{"formula": "cassiterite (tin(IV) oxide)", "case": "point defect N(O), defect charge -1, concentration 1e20 cm⁻³, carrier-phonon scattering not included", "xc": "r2SCAN + T-matrix and Boltzmann transport", "remark": "this method missed its lab check on dopants that give free carriers; the defect's scattering is probably a little low", "mean phonon-defect scattering rate from the force-constant change alone (1.5 THz) [ns⁻¹]": 0.072, "mean phonon-defect scattering rate from the force-constant change alone (2 THz) [ns⁻¹]": 0.28, "mean phonon-defect scattering rate from the force-constant change alone (3 THz) [ns⁻¹]": 6.6, "mean phonon-defect scattering rate from the force-constant change alone (4 THz) [ns⁻¹]": 16, "mean phonon-defect scattering rate from the force-constant change alone (6 THz) [ns⁻¹]": 25, "mean phonon-defect scattering rate from the force-constant change alone (8 THz) [ns⁻¹]": 29}
{"formula": "TiSi", "sg": "Pnma", "case": "(101) surface, outer planes as cut: Si/TiSi/Ti/Ti at depths of 0.0/0.4/1.4/1.8 Å, axes: 6.5 × 3.6 × 5.0 Å", "xc": "RPBE//rev-vdW-DF2", "remark": "not checked against measurements", "work function [eV]": 4.55}
{"formula": "the gas-phase reaction HfI(NMe2)3 → Hf(NMe2)3 + I", "xc": "CCSD(T)//PBE0-D3(BJ)", "remark": "not checked against measurements", "bond dissociation enthalpy at 298 K [kJ/mol]": 410.4}
{"formula": "the gas-phase reaction Sc(acac)3 → Sc(CH3C(O)CHC(CH2)O)(acac) + Hacac", "case": "Hacac: acetylacetone (enol), acac: acetylacetonate", "xc": "r2SCAN-D4//PBE0-D3(BJ)", "remark": "not checked against measurements", "reaction enthalpy at 298 K [kJ/mol]": 282.0}
{"formula": "amorphous Si3N4 surface with 4.3 NH2 nm⁻² and 4.3 NH nm⁻²", "case": "inhibitor layer of isopropanol (bound by iPrOH → C3H7O* + H*, opening a bond of the surface), in-plane cell area 1.16 nm²", "xc": "HSE06-D3(BJ)//r2SCAN+rVV10", "remark": "r2SCAN+rVV10 missed its lab check on layers' densities and losses; one patch of a glass that a learned potential made; sensitive to the site; the slab has a lower form; this layer may not form", "reaction energy per added molecule (from 0 to 0.9 per nm²) [eV]": -1.83}
{"formula": "N,N'-dimethylacetamidinate (Me-amd) dissociation Al(Me-amd)(C2H5)* → Al(C2H5)* + Me-amd* on Al/Sc-terminated Al3Sc(111)", "case": "Me-amd: N,N'-dimethylacetamidinate", "xc": "rev-vdW-DF2", "remark": "this method puts whole depositions too far uphill", "reaction energy (each species adsorbed separately) [eV]": 0.02}
{"formula": "near-interface oxygen vacancy in the a-Al2O3/ZnO(11-20) stack", "case": "0.5 Å into the ZnO from interface 1, total charge 0, reaction: the O vacancy + H2 → 2 H on its cations", "xc": "r2SCAN + harmonic transition-state theory", "remark": "one path at one site in one model; the H2 is bound to the site; only H's modes are counted; no tunnelling; not checked against measurements", "kinetic isotope effect on the forward rate, hydrogen over deuterium (at 125 °C)": 3.7, "kinetic isotope effect on the forward rate, hydrogen over deuterium (at 400 °C)": 2.4, "kinetic isotope effect on the reverse rate, hydrogen over deuterium (at 125 °C)": 2.0, "kinetic isotope effect on the reverse rate, hydrogen over deuterium (at 400 °C)": 1.6}
{"formula": "NbCl5⁻ + CO⁺ ion-pair channel of gas-phase NbCl5(CO) under electron impact", "xc": "ωB97M-V//ωB97X-D3(BJ)", "remark": "not checked against measurements", "thermochemical threshold energy at 0 K [eV]": 11.10}
{"formula": "amorphous In-Ga-Zn-O (In:Ga:Zn = 2:1:1)", "case": "O atom (bonded to 3 In; 3.08 Å from the defect) at interstitial H (charge -1; as a hydroxyl; nearest metals Zn at 2.5 Å, Zn at 2.6 Å, Ga at 2.7 Å, In at 2.8 Å and Ga at 3.0 Å)", "xc": "DFT-r2SCAN", "remark": "such values missed their lab check; a learned potential made the glass; the structure isn't a minimum in HSE06; metals trap two of the electrons, and in HSE06 such forms are almost never as stable as charge +1; includes a lasting rearrangement of the glass; the sign means little, as η is near 1", "quadrupole coupling C_Q of ¹⁷O [MHz]": -4.01, "field-gradient asymmetry η": 0.99}
{"formula": "cobalt disilicide (CoSi2)", "sg": "#225", "case": "fluorite-type structure, in uniaxial strain normal to (111), lateral lattice held", "xc": "DFT-r2SCAN", "distance between the Si-Si neighbours that the load stretches most (at 0% tensile strain) [Å]": 2.656, "distance between the Si-Si neighbours that the load stretches most (at 1.2% tensile strain) [Å]": 2.680, "distance between the Si-Si neighbours that the load stretches most (at 3% tensile strain) [Å]": 2.718, "distance between the Si-Si neighbours that the load stretches most (at 6% tensile strain) [Å]": 2.783, "distance between the Si-Si neighbours that the load stretches most (at 9% tensile strain) [Å]": 2.864, "distance between the Si-Si neighbours that the load stretches most (at 10.5% tensile strain) [Å]": 2.910}
{"formula": "an adlayer of CH3CH(CH3)O on Al-terminated Al3Ti(110)", "case": "1.4 nm² cell", "xc": "rev-vdW-DF2", "work function (0.7 per nm²) [eV]": 3.88, "mean Bader charge per adsorbate (0.7 per nm²) [e]": -0.98, "work function (1.4 per nm²) [eV]": 3.41, "mean Bader charge per adsorbate (1.4 per nm²) [e]": -0.98, "work function (2.9 per nm²) [eV]": 2.92, "mean Bader charge per adsorbate (2.9 per nm²) [e]": -0.99}
{"formula": "dissociation step *CH2C(O)CHCHCHCHCH → *CH2C(O)CHCHCH + *C2H2 on the (110) facet of Mo", "xc": "harmonic transition-state theory on rev-vdW-DF2", "remark": "this method missed its lab check on barriers", "log10 of the forward rate constant in s⁻¹ (200 °C)": 5.3, "log10 of the forward rate constant in s⁻¹ (300 °C)": 6.7, "log10 of the forward rate constant in s⁻¹ (400 °C)": 7.6, "log10 of the backward rate constant in s⁻¹ (300 °C, per site at unit coverages)": -2.0}
{"formula": "CH3CCH/NiSi2(111) (Si-terminated)", "xc": "RPBE//rev-vdW-DF2", "remark": "the same calculation in rev-vdW-DF2 missed its lab check", "adsorption energy (negative if bound) [eV]": -0.96, "formation energy (against CH4(g) and H2(g)) [eV]": 4.01}
{"formula": "gas-phase dissociation GaBr3(SMe2) → GaBr3 + Me2S", "xc": "B2GP-PLYP-D3(BJ)//ωB97X-D3(BJ)", "remark": "not checked against measurements", "bond dissociation energy at 0 K [eV]": 1.19}
{"formula": "gas-phase reaction SiCl(CH3)3 + HOSiH2OSiH2OH → Si(CH3)3(OSiH2OSiH2OH) + HCl", "case": "second reactant: a molecular model of a pair of neighbouring silanols; surface modeled: silica", "xc": "ωB97X-D3(BJ)", "Si-O distance (new bond in the first product) [Å]": 1.66, "Si-O Mayer bond order (new bond in the first product)": 1.02, "Hirshfeld charge on the Si at the reaction site in the first product [e]": 0.45, "H-Cl distance (new bond in the second product) [Å]": 1.28, "H-Cl Mayer bond order (new bond in the second product)": 0.99}
{"formula": "reaction Ir(cyclo[CH2CH2CHCHCH2CHCHCH])(EtCp)* → Ir(EtCp)* + cyclo[CH2CH2CHCHCH2CHCHCH]* on Al/Ir-terminated IrAl(110)", "xc": "harmonic transition-state theory on r2SCAN+rVV10//rev-vdW-DF2", "remark": "the same calculation in rev-vdW-DF2 missed its lab check on barriers", "log10 of the forward rate constant in s⁻¹ (200 °C)": 3.4, "log10 of the forward rate constant in s⁻¹ (300 °C)": 5.1, "log10 of the forward rate constant in s⁻¹ (400 °C)": 6.3, "log10 of the backward rate constant in s⁻¹ (300 °C, per site at unit coverages)": 0.2}
{"formula": "amorphous In-Ga-Zn oxide (In:Ga:Zn = 1:3:6)", "case": "Zn atom (bonded to 4 O; 2.75 Å from the defect) at interstitial H (charge -1; as a hydroxyl; nearest metals Zn at 2.4 Å, Zn at 2.4 Å, In at 2.6 Å, Zn at 2.7 Å and Zn at 2.7 Å)", "xc": "LAK on r2SCAN geometries", "remark": "such values missed their lab check; a learned potential made the glass; metals trap two of the electrons, and in HSE06 such forms are almost never as stable as charge +1", "quadrupole coupling C_Q of ⁶⁷Zn [MHz]": 25.5}
{"formula": "a-TiO2 (4.1 OH/nm²)", "case": "reaction [C4H9O3P]H* + Ru(EtCp)2 → [C4H9O3P]Ru(EtCp)* + EtCpH (Ru(EtCp)2 = bis(ethylcyclopentadienyl)ruthenium) at a full inhibitor layer of butylphosphonic acid (bound by BuPO3H2 + OH* → PC4H10O3* + H2O; 3.4 per nm²), A = 1.46 nm², P = 10 Pa", "xc": "transition-state theory on rev-vdW-DF2//r2SCAN+rVV10", "remark": "not checked against measurements; one patch of a glass that a learned potential made; with estimated vibrations", "Arrhenius activation energy of the reaction from the adsorbed state (250 °C) [eV]": 2.70, "log10 of the rate constant of the reaction from the adsorbed state in s⁻¹ (250 °C)": -13.3, "log10 of the reverse rate constant in s⁻¹ (250 °C)": -1.0, "Arrhenius activation energy of desorption of the gaseous product (250 °C) [eV]": 1.32, "log10 of the rate constant of desorption of the gaseous product in s⁻¹ (250 °C)": 3.4, "log10 of the reaction probability per collision (250 °C)": -24.8}
{"formula": "amorphous In-Ga-Zn-O (In:Ga:Zn = 10:1:1)", "case": "In atom (bonded to 5 O; 3.63 Å from the defect) at an O vacancy holding one H (charge +1; as H on metal; the missing O was bonded to 3 In; nearest metals In at 2.1 Å, In at 2.2 Å, In at 2.3 Å, In at 3.5 Å and In at 3.8 Å)", "xc": "HSE06 on r2SCAN geometries", "remark": "such values missed their lab check, which had only other elements; a learned potential made the glass", "quadrupole coupling C_Q of ¹¹⁵In [MHz]": -153}
{"formula": "a-InGaZnO4 (cooling rate 3 K/ps)", "case": "O atom (of a hydroxyl; neighbours Zn at 1.97 Å (which has 4 O), Zn at 1.99 Å (5 O); H at 0.972 Å; 0.97 Å from the defect) at interstitial H (charge +1; as a hydroxyl; nearest metals Zn at 2.4 Å, Zn at 2.5 Å, In at 2.7 Å, Ga at 2.7 Å and Zn at 2.8 Å), spectrum broadened by 1 eV, photon energies calibrated using the experimental ZnO peak", "xc": "r2SCAN with half a core hole", "remark": "such values missed their lab check; a learned potential made the glass; includes a lasting rearrangement of the glass", "onset of the O K-edge absorption (where the cross-section reaches 0.25 Mb) [eV]": 533.46, "centroid of the O K-edge absorption (over 528 to 548 eV) [eV]": 540.12, "peak energy of the O K-edge absorption (1st of 3 peaks) [eV]": 538.6, "peak energy of the O K-edge absorption (2nd of 3 peaks) [eV]": 541.1, "peak energy of the O K-edge absorption (3rd of 3 peaks) [eV]": 544.4}
{"formula": "diamond cubic Si", "sg": "Fd-3m", "case": "Au on Si's site next to interstitial C, charge -2, spin 1/2, about Cs symmetry", "xc": "r2SCAN on HSE06 geometries", "remark": "another electronic state than HSE06's", "net spin on all the Au atoms [electrons]": 0.10, "net spin on all the C atoms [electrons]": 0.16, "net spin on all the Si atoms [electrons]": 0.74}
{"formula": "a-SiO2 (4.1 OH/nm²)", "case": "reaction O-[C3H9Si]* + MoO2Cl2 → O-MoOCl2(O[C3H9Si])* at a full inhibitor layer of (dimethylamino)trimethylsilane (bound by SiMe3(NMe2) + H* → SiC3H9* + C2H7N; 2.8 per nm²), in-plane cell area 1.45 nm²", "xc": "r2SCAN+rVV10", "remark": "an unconfirmed saddle; one patch of a glass that a learned potential made; the slab has a lower form", "reacting Si-O distance at the transition state (shorter of two) [Å]": 2.04, "reacting Si-O distance at the transition state (longer of two) [Å]": 2.05, "reacting Mo-O distance at the transition state [Å]": 2.21}
{"formula": "bare α-Al2O3(0001)", "case": "ordered monolayer of the alcohol C18H38O (R-OH → RO* + H*, R = octadecyl, H* on a surface anion), 3.41 molecules per nm², 2 per cell", "xc": "rev-vdW-DF2", "remark": "this kind of calculation missed its lab check; such tilts were far too large", "mean tilt of the tails from the surface normal [degrees]": 54}
{"formula": "the aqueous reaction H2O + Si(OH)3(SiH2OH) → SiH2(OH)2 + SiH(OH)3", "case": "undissociated molecules at 1 mol/L in pure water, no explicit solvent", "xc": "ωB97M-V/SMD//B3LYP-D4", "remark": "checked against only a few measurements", "Gibbs energy of reaction at 25 °C [kJ/mol]": -134.7, "electronic energy of reaction [kJ/mol]": -118.9}